When a C atom (in C2H7O2Si; bonded to 3 H and Si; one of 2 alike) of the adsorbed product of the step O-SiMe2(NMe2)* + H2O2 → O-SiMe2(OOH)* + HNMe2 (earlier: SiMe2(NMe2)2 binds at O-H and loses NMe2 as HNMe2) on SiO2(101) (α-cristobalite, single SiOH: 4.9 nm⁻²) (0.61 nm⁻² coverage) is calculated with PBEsol ΔSCF on r2SCAN+rVV10 geometries (remark: not checked against measurements; the product may have lower forms), the ΔEb(C 1s) vs. C bound to 3 H and one Si in gaseous (CH3)2Si[N(CH3)2]2 is 0.40 eV.